Computed values

BEEF-vdW run on Rb2LiCdF6 (Fm-3m), K substituting for Li, 1 in 4 finished: DOS within ~0.4 eV of E_F = 0.693 states/eV per atom
r2SCAN meta-GGA run on L12 TaRh3, (111) surface plane, 17.8 Å thick finished: surface energy σ = 2.63 J/m2
TASK run on Ti5AlSb2 (#15), neutral antisite titanium on the aluminum sublattice, calculated in a cell of 32 atoms finished: DOS within ~0.4 eV of E_F = 0.855 states/eV per atom
MACE-MPA-0 (machine-learned potential) run on TaRhSi (#62), niobium substituting for tantalum, 1/8 substitution finished: substitutional energy = -0.13 eV
DFT (PBEsol) run on RuIn2 (#123), neutral vacant ruthenium site, In-rich case, periodic cell with 24 atoms finished: formation energy = 0.22 eV
HSE06 hybrid DFT run on D019 WIr3 (P63/mmc), Cu substituting for W, 1 in 6 finished: substitutional energy = 1.31 eV
r2SCAN meta-GGA run on RhCo (#141), (100) surface plane, 3.6 Å thick finished: surface energy σ = 2.21 J/m2
AM05 run on NbW6Mo5 (#71), neutral interstitial hydrogen atom, calculated in a cell of 24 atoms finished: DOS within ~0.4 eV of E_F = 0.494 states/eV per atom
r2SCAN meta-GGA run on MgNi2Al (#225) finished: cell parameter a = 5.856 Å
HSE06 hybrid DFT run on MgCuAs (P3m1), (11-20) surface, 4.1 Å film finished: E_vac − E_CBM = 3.73 eV
GAM run on LaSbP2 (#8), barium substituting for lanthanum, with 25% barium finished: calculated largest spacing between adjacent energy levels near the Fermi level = 0.266 eV, calculated energy gap between occupied and unoccupied states = 0.000 eV
r2SCAN+rVV10 run on BaTiNiAs2 (#119), (100) surface plane, 8.0 Å thick finished: largest single-site spin moment (m_max) = 0.733 μ_B
AM05 run on Ge2Si2C (Imm2), (100) surface, 5.4 Å film (remark: doubtful: the cells may differ in a second way, such as a distortion that only some of them made, so their differences needn't come from the stated change) finished: DOS within ~0.2 eV of E_F = 0.341 states/eV per atom
MS-B86bl run on Zr2Sn (P63/mmc), (10-10) surface, 8.7 Å film finished: work function φ = 3.80 eV
DFT (PBEsol) run on Sr6Pt2Pd, slab model of the (10-10) surface, approximately 13 Å thick, indexed in the ordered unit cell, with Cu on the outermost Pt sites finished: nearest-neighbor distance averaged over all atoms = 2.955 Å, thickness excluding van der Waals radii = 10.81 Å, substituent–host NN distance in the slab = 3.037 Å
PET-OMat-S (machine-learned potential) run on SrCuGe (#194), (11-20) surface plane, 8.3 Å thick finished: surface energy σ = 0.87 J/m2
HSE06 hybrid DFT run on Sc2In3Ga3N8 (#156), neutral vacant indium site (site 1 of 3), relative to the pure elements, supercell of 48 atoms finished: formation energy = 6.50 eV
r2SCAN+rVV10+SOC run on L21 TiPd2In finished: DOS within ~0.2 eV of E_F = 0.795 states/eV per atom, Fermi-surface average of v_F = 3.173 10⁵ m/s
SOGGA run on MoNiSi (Pnma) finished: DOS within ~0.4 eV of E_F = 0.710 states/eV per atom
rMS-RPBEl run on Ta2Se (#129), nanosheet, 3 layers thick finished: DOS within ~0.2 eV of E_F = 0.649 states/eV per atom
BEEF-vdW run on Ir2Co8NiPt (#5) finished: total magnetic moment per atom = 1.26 μ_B/atom
DFT (PBEsol) run on Fr2As3 (#69) finished: calculated electronic band gap = 0.29 eV
DFT (PBEsol) run on YAu3Ga2 (#2) finished: cell parameter a = 4.419 Å, b-axis lattice constant = 6.569 Å, lattice parameter c = 8.201 Å
HSE06 hybrid DFT run on Zr2N2O (#12), (001) surface plane, 12.2 Å thick finished: surface energy σ = 0.88 J/m2
r2SCAN+SOC run on ZrTi6Ge4 (#166) finished: calculated electronic band gap = 0.00 eV
SevenNet-0+D3(BJ) (machine-learned potential) run on CuGa3Al2O8 (#44), fluorine substituting for oxygen (next to 2 Al and 2 Ga), 1/16 substitution finished: substitutional energy = 1.18 eV
DFT (PBEsol) run on PbCdZn2Se4 (#82) finished: average electron effective mass = 0.30 m_0
PET-OMat-S (machine-learned potential) run on Pt5Se6Te4 (#164), indium substituting for platinum (next to 3 Se and 3 Te), 1/20 substitution (remark: doubtful: it includes the strain energy of another functional's geometry) finished: substitutional energy = 0.60 eV
DFT (PBEsol) run on LaCuIn (P-62m) finished: C33 = 100.7 GPa, C44 = 45.52 GPa, isotropic Poisson ratio (VRH) = 0.324, polycrystalline longitudinal elastic wave velocity v_l = 3.675 km/s, polycrystalline shear wave velocity = 1.874 km/s, Debye temperature from elastic constants = 221.2 K
r2SCAN meta-GGA run on PtPd2Ag3 (#164), neutral antisite platinum on the silver sublattice, relative to the pure elements, supercell of 36 atoms finished: formation energy = 0.16 eV
PET-OMAD-S (machine-learned potential) run on Ti2SiMoC4 (#156), neutral vacant molybdenum site (site 1 of 2), relative to the pure elements, supercell of 48 atoms finished: formation energy = 2.34 eV
DFT-LDA run on BiSb2GaSe6, cadmium substituting for gallium in a sheet, 1/4 substitution finished: calculated largest spacing between adjacent energy levels near the Fermi level = 0.583 eV, calculated energy gap between occupied and unoccupied states = 0.000 eV